Si(001)–HfO2 interface, O atom (bonded to 3 Hf at 2.06 to 2.14 Å; 1.9 Å from the defect's centre; 6.9 Å into the amorphous HfO2 from the interface) at an O vacancy (charge +2; 6.6 Å into the amorphous HfO2 from the interface) in a stack by PBEsol ΔSCF on HSE06 geometries (remark: atoms' shifts narrowly missed their lab check; one small model of the interface) => final-state (screening) part of the O 1s shift (relative to the same atom without the defect) -0.02 eV
hydroxylated (0001) slab of wurtzite ZnO (bridging OH: 5.6 nm⁻²), O atom (in C2H7GaNO; bonded to H and Ga) of the adsorbed product of the step O-Ga(NMe2)2* + H2O → O-Ga(NMe2)(OH)* + HNMe2 (earlier: Ga(NMe2)3 monomer binds at O-H and loses NMe2 as HNMe2), coverage 0.92 × 10¹⁴ cm⁻² by r²SCAN ΔSCF on r²SCAN+rVV10 geometries (remark: its lab check passed, but had no case like this; the slab has an unscreened polarization field; the product may have lower forms) => final-state (screening) part of the O 1s shift (relative to the substrate's own line) 1.76 eV
amorphous Al2O3 on amorphous In3GaZn2O8, O atom (bonded to 3 Al at 1.83 to 1.93 Å; 4.7 Å from the defect's centre; 4.0 Å into the amorphous Al2O3 from the interface) at an O vacancy (charge +2; 0.4 Å into the amorphous Al2O3 from the interface) in a stack by PBEsol ΔSCF on HSE06 geometries (remark: atoms' shifts narrowly missed their lab check; one small model of the interface; includes a wider rearrangement of the stack) => final-state (screening) part of the O 1s shift (relative to the mean line inside the amorphous Al2O3 without the defect) -0.16 eV
amorphous SiO2 capped with amorphous HfO2, O atom (bonded to 3 Hf at 2.00 to 2.29 Å; 2.4 Å from the defect's centre; 1.7 Å into the amorphous HfO2 from the interface) at interstitial H (charge -1; 0.4 Å into the amorphous SiO2 from the interface) in a stack by PBEsol ΔSCF on HSE06 geometries (remark: atoms' shifts narrowly missed their lab check; one small model of the interface; includes a wider rearrangement of the stack) => final-state (screening) part of the O 1s shift (relative to the mean line inside the amorphous HfO2 without the defect) -0.03 eV